PW91 predicts that Co2OS [P-4m2] (no spin) (remark: doubtful: it includes the strain energy of another functional's geometry) has an energy difference ΔE relative to the calculation started from ferromagnetic (FM) order of 19.64 meV per Co atom. DFT (LDA) predicts that Co3Pd [Imm2] (spins alternating (100) planes) (remark: doubtful: it includes the strain energy of another functional's geometry) has an energy difference ΔE relative to the calculation started from ferromagnetic (FM) order of 241.8 meV per Co atom. DFT (LDA) predicts that TaNbCo4 [R-3m] (spins alternating (11-20) planes) (remark: doubtful: it includes the strain energy of another functional's geometry) has an energy difference ΔE relative to the calculation started from ferromagnetic (FM) order of 0.01 meV per Co atom. DFT-PBEsol predicts that Co [Fm-3m] (no spin) (remark: doubtful: it includes the strain energy of another functional's geometry) has an energy difference ΔE relative to the calculation started from ferromagnetic (FM) order of 127.0 meV per Co atom. DFT (r2SCAN) gives CoGeO3 [C2/c] (no spin) (remark: doubtful: two programs disagree under PBEsol) an energy difference ΔE relative to the calculation started from ferromagnetic (FM) order of 1288 meV per Co atom. DFT-PBEsol predicts that CoAg [P63/mmc] (no spin) has an energy difference ΔE relative to the calculation started from ferromagnetic (FM) order of 308.1 meV per Co atom. RPBE predicts that LiCo3C [Pm-3m] (no spin) (remark: doubtful: it includes the strain energy of another functional's geometry) has an energy difference ΔE relative to the calculation started from ferromagnetic (FM) order of 51.72 meV per Co atom.